{"compound": "AlN", "space_group": "P63mc, no. 186", "system": "ordered substitutional alloy with Ga occupying 1/6 of the Al sites, wurtzite phase, neutral Al5GaN6 cell with P31m symmetry", "method": "DFT-r2SCAN", "remark": "good to about 1 Å³", "volume change per Ga atom relative to the pure host [Å3]": 2.1}